{"compound": "Zr3AuC", "space_group": "Cmcm", "system": "neutral Au-on-Zr antisite (14-fold site), 30-atom cell, from the pure elements", "method": "SG4", "remark": "doubtful: it includes the strain energy of another functional's geometry", "formation energy [eV]": 2.29}
{"compound": "orthorhombic InAl3P2Sb2", "space_group": "Cmm2, #35", "system": "neutral antimony on the indium site, 32-site supercell, all Δμ = 0 relative to the elemental phases", "method": "r2SCAN meta-GGA", "formation energy [eV]": 1.72}
{"compound": "CoAuIn3", "space_group": "P3m1", "system": "neutral Co-on-In antisite (8-fold site), 30-atom cell, from the pure elements", "method": "DFT (PBEsol)", "formation energy [eV]": 1.85}
{"compound": "monoclinic Mn3Co2Pt2Ni5", "space_group": "Pm, #6", "system": "neutral cobalt on the manganese site (next to 4 Co, 4 Ni and 4 Pt), 24-site supercell, all Δμ = 0 relative to the elemental phases", "method": "optPBE-vdW", "remark": "doubtful: it includes the strain energy of another functional's geometry", "formation energy [eV]": 0.29}
{"compound": "tetragonal InGa3P2As2", "space_group": "P-4m2, #115", "system": "neutral gallium on the indium site, 32-site supercell, all Δμ = 0 relative to the elemental phases", "method": "r2SCAN meta-GGA", "formation energy [eV]": -0.27}
{"compound": "hexagonal Ti6TaSiC4", "space_group": "P-6m2, #187", "system": "neutral tantalum vacancy, 48-site supercell, all Δμ = 0 relative to the elemental phases", "method": "PET-OMat-S (machine-learned potential)", "formation energy [eV]": 2.05}
{"compound": "tetragonal Sr2Ir4AlGe3", "space_group": "P-4m2, #115", "system": "neutral germanium vacancy (4-fold site), 30-site supercell, all Δμ = 0 relative to the elemental phases", "method": "r2SCAN+SOC", "formation energy [eV]": 2.75}
{"compound": "tetragonal Ti2Rh9Cu", "space_group": "P4/mmm, #123", "system": "neutral rhodium vacancy (site 1 of 4), 48-site supercell, all Δμ = 0 relative to the elemental phases", "method": "DFT (PBEsol)", "formation energy [eV]": 2.17}